Compound & Symmetry & Case & Method & Calculated band-gap energy [eV] \\
\hline
(110) K$_2$YO$_6$I surface & Fm$\bar{3}$m & thickness t = 5.8 Å & r²SCAN+D3(BJ) & 2.83 \\